First-principles data

one carbon atom introduced into the amorphous Ti35Si22N43 structure, avg. over cells, w/o ZPE
functional: RPBE on rescaled r²SCAN geometries
remark: not checked against measurements; a most stable site has a host atom moved to another place, and a lower one may have been missed; a site's energy may be too low, if the glass itself settled; a cell of the glass isn't fully settled; the settled glass's own saddles weren't calculated, which makes the barrier unsure; for H in metallic glasses such barriers are mostly above the measured ones; a learned potential made the glass
diffusion barrier: 2.47 eV

H_O (one H on an O site) in amorphous In-Ga-Mg oxide with In:Ga:Mg = 1:1:1, charge 0, with H bonded to Ga at 1.71 Å, Mg at 1.87 Å, In at 2.41 Å, and 2.28 Å from the nearest O
functional: DFT (r2SCAN)
remark: a learned potential made the glass
Bader charge of H: -0.60 e

interstitial H near the interface of nitrided SiO2 on Si0.75Ge0.25(110) strained to Si, amorphous SiO2 layer, 0.5 Å away from interface 1, bonded to 1 nitrogen when the charge is +1 and to 1 silicon when it is -1
functional: TASK
remark: one site in one model; shallow levels aren't counted
energetically favoured charge state with EF at the top of the Si0.75Ge0.25 valence band: 1 e
equilibrium charge state with EF at the conduction band edge of Si0.75Ge0.25: -1 e

gaseous dicobalt octacarbonyl (Co2(CO)8), C atom (bonded to O and 2 Co; one of 2 alike), isolated molecule
functional: PBEsol ΔSCF on r²SCAN+rVV10 geometries
C 1s ionization potential (IP, relative to vacuum, aligned to one experimental line): 293.39 eV
C 1s binding energy shift relative to C bonded to 4 H in gas-phase CH4: 2.55 eV

short-circuited TaN(111)/Pca2_1-Hf0.5Zr0.5O2(001)/TaN(111) heterostructure with each electrode terminated by its Ta plane, 8 cation planes thick, ordered alloy, rock-salt TaN strained to fit the film, abrupt single-domain model, polarization counted from cubic fluorite, with 1 O removed for each outermost cation at its top interface, polarized away from the top interface
functional: r²SCAN+rVV10
remark: not checked against measurements
zero-field surface-normal polarization of the local structure at mid-thickness (cubic fluorite taken as P = 0): 57.2 μC cm⁻²
electric displacement at the centre of the film: 58.1 μC cm⁻²
out-of-plane lattice strain in the center of the film relative to bulk under the same in-plane strain: -0.2 %
mean out-of-plane polar cation–anion off-centring in the bulk material: 0.29 angstrom

rhombohedral Bi3SbTe6 in R-3m, Si on the Te site, ordered alloy, 6c site with 3 Bi nearest neighbors at an average distance of 3.07 Å
functional: DD-RSH-CAM
remark: a charge may not be stable; spin-orbit coupling matters here, and is left out; this method missed its lab check
(4+/0) charge transition level above the VBM: 0.08 eV
(4+/0) charge transition level below the CBM: 0.49 eV

BH adsorbed on Ir(100)
functional: rev-vdW-DF2
shortest B-Ir distance (adsorbate B, surface Ir): 2.22 angstrom
intra-adsorbate B–H bond length: 1.21 angstrom

alpha-Al2O3 in R-3c, La on Al's site next to a vacancy of O, charge +2, atom: Al with 5 O at 1.75 to 1.94 Å, 2.2 Å from the defect
functional: r²SCAN ΔSCF
remark: such values missed their lab check, which had only other elements
Al 2p core-electron binding energy shift (ΔCEBE) relative to the pristine lattice: 0.87 eV
initial-state contribution to the Al 2p core-level shift relative to the perfect crystal: 0.95 eV
screening contribution to the Al 2p binding-energy shift with respect to the pristine crystal: -0.08 eV

2H-WSe2 (P63/mmc) substitutionally doped with chlorine to 5.0×10²⁰ cm⁻³ (1.56% of the selenium sites), layered bulk, neutral dopants in a periodic supercell, undoped r2SCAN+rVV10 lattice parameters, without SOC
functional: LAK on r²SCAN+rVV10 geometries
remark: not checked against measurements
Cl character of the CBM: 1.9 %
CBM exchange splitting ΔEex (minority − majority): 0.029 eV

cubic Co in Fm-3m, Mn_Co-C_i pair, 108-site supercell, pair separation 3.06 Å, 3 common host neighbors, C coordinated by 6 Co
functional: RPBE on rescaled r²SCAN geometries
remark: not checked against measurements
Eb (positive if bound): 0.054 eV

heavily doped AlSb (F-43m) with 3.12% substitution of Sb by O ([O] = 5.4×10²⁰ cm⁻³), neutral dopants repeated periodically, r2SCAN-rVV10 lattice constants of the undoped host, site symmetry 3m, SOC neglected
functional: LAK on r²SCAN geometries
remark: not checked against measurements
computed average energy above EV of the second-lowest majority-spin defect band in the gap: 1.50 eV
computed bottom of the second-lowest majority-spin impurity band in the gap above the valence band edge: 1.30 eV
computed E_top − E_VBM of the second-lowest majority-spin impurity band in the gap: 1.65 eV
filling of the second-lowest majority-spin impurity band in the gap: 0.0 %
fraction of the second-lowest majority-spin impurity band in the gap localized on O: 4 %
fraction of the second-lowest majority-spin in-gap impurity band localized on the neighbors of O: 28 %

surface-hydroxylated m-HfO2(001) having 7.6 bridging hydroxyls (OH) per nm² and then taking up 0.9 HCl/nm², 1.05 nm² surface cell
functional: HSE06//r²SCAN+rVV10
ΔV_vac relative to the unmodified surface, referenced to the bulk-like potential in the slab interior: -0.04 eV

cubic titanium carbide TiC in Fm-3m, Be on the C site
functional: DFT (r2SCAN)
remark: not checked against measurements
Be impurity formation energy, referenced to bulk Be and diamond: 3.07 eV

bare Mo(110), surface Mo atom (bonded to H and 10 Mo; level with the adsorbate-free surface's top heavy atom) beside intact adsorbed Hf(NEt2)4, coverage 0.65 per nm²
functional: RPBE ΔSCF on r²SCAN+rVV10 geometries
remark: its lab check passed, but had no case like this
Mo 3d5/2 BE (vs. EF, one-point calibration to experiment): 227.63 eV
molybdenum 3d5/2 core-electron binding energy shift (ΔCEBE) from the same level in the substrate: -0.26 eV

clean AlN(10-10), ordered monolayer of the amine C10H6F17N (R-NH2 → RNH2*, R = 1H,1H,2H,2H-perfluorodecyl), areal density 2.16 nm⁻², 1-molecule supercell
functional: optB88-vdW on rev-vdW-DF2 geometries
remark: not checked against measurements; protons moved, so the layer isn't quite the equation's product
energy of reaction per attached molecule starting from the unfunctionalised substrate and the gas (negative if downhill): -3.86 eV

Ga-Zn-O in the amorphous phase (Ga:Zn at. ratio 2:1), O atom (bonded to 2 Ga and 1 Zn; 2.48 Å from the defect) at an O vacancy holding one H (charge -1; as H on metal; the missing O was bonded to 2 Ga and 2 Zn; nearest metals Ga at 1.8 Å, Zn at 2.1 Å, Zn at 2.1 Å, Ga at 2.4 Å and Ga at 3.3 Å)
functional: LAK on r²SCAN geometries
remark: such values missed their lab check; a learned potential made the glass; metals trap two of the electrons; includes a lasting rearrangement of the glass
electric quadrupole coupling constant C_Q of the O-17 nucleus: 5.05 MHz

anatase polymorph of TiO2 with substitution of 1 Ti by Ga and 1 O by Cl in every 8 formula units, relaxed to zero stress, lowest-energy configuration sampled, SG P1, axes as in ideal anatase, a ≤ b
functional: r²SCAN+rVV10
remark: this method missed its lab check
fraction of the c-axis ionic permittivity due to the soft mode: 0.10

α-quartz GeO2 in P3121, Cd on Ge's site
functional: hybrid DFT (HSE06)
remark: not converged with the cell's size; the carriers may be the host's own; a charge may not be stable; the host's gap may be too narrow
(4+/3+) charge transition level above the VBM: 0.62 eV
(4+/3+) charge transition level below the CBM: 4.96 eV

O interstitial in 3:2:1 (In:Ga:Zn) amorphous In-Ga-Zn oxide, at a site where it rests at charge 0 as a peroxide ion, with O bonded to Ga at 1.89 Å, Ga at 2.06 Å, and O bonded to Ga at 2.08 Å, In at 2.15 Å, In at 2.34 Å
functional: HSE06 (relaxed in HSE06)
remark: a learned potential made the glass; not checked against measurements, and a related check on crystals missed; one site in one model
(0/1-) charge transition level below the CBM: 0.52 eV
(1-/2-) charge transition level below the CBM: 1.33 eV
(0/2-) charge transition level above the VBM: 1.67 eV
(1-/2-) charge transition level above the VBM: 1.26 eV

wurtzite GaN in P63mc, B on Ga's site next to Sc on Ga's site, charge +1, spin 1/2, about Cs symmetry, nucleus: Ga with 4 N at 1.94 to 1.95 Å, 3.49 Å from the atom with the most spin
functional: hybrid DFT (HSE06)
remark: the isotropic part lacks core polarization
Fermi contact term for ⁶⁹Ga: -9.01 MHz
⁶⁹Ga anisotropic hyperfine parameter b (A∥ = a + 2b): 0.47 MHz

Si, substitutional Pt dopant next to a substitutional Sn dopant, charge 0, atom: Si with 3 Si at 2.32 to 2.36 Å and 1 Pt at 2.33 Å, 2.3 Å from the defect
functional: HSE06 ΔSCF on r²SCAN geometries
remark: such values missed their lab check; the ground state's spin is unsure; one k-point can split like atoms by about 0.3 eV; the frozen core may make Si's shifts 10 to 20% too large
Si 2p core-electron binding energy shift (ΔCEBE) relative to the pristine lattice: -0.65 eV

diamond (C), substitutional Ge dopant next to a substitutional Mg dopant, μ_tot(q = +1) = 1 μB, μ_tot(q = 0) = 0 μB
functional: r²SCAN + one-dimensional multiphonon theory with HSE06 coupling
remark: it has rearranged away from the named sites; from an extrapolated curve; other routes probably dominate; depends on where the coupling is taken; such values missed their lab check badly, and real capture can be far faster
direct NMP hole capture cross section, 300 K, charge state 0: 4e-15 cm²

reaction Ni(tmeda)Cl* → Ni(tmeda)* + Cl* on Ni/Si-terminated NiSi(010) (axes b < a < c), tmeda: tetramethylethylenediamine
functional: harmonic transition-state theory on rev-vdW-DF2
remark: this method missed its lab check on barriers; only an estimate, as no saddle converged
200 °C forward rate constant, log10(k/s⁻¹): 10.2
300 °C forward rate constant, log10(k/s⁻¹): 10.6
400 °C forward rate constant, log10(k/s⁻¹): 10.9
log10 of the reverse reaction rate per site in s⁻¹ at unit coverages and 300 °C: 5.4

wurtzite GaN with Mg on 8.33% of the cation sites and Zr on 8.33% of the cation sites, (0001) film at -2% biaxial strain, one quasi-random Ga40Mg4Zr4N48 cell, uniform polarization reversal through the layered hexagonal structure
functional: HSE06 on r²SCAN+rVV10 geometries
computed E_gap (at the transition state): 3.02 eV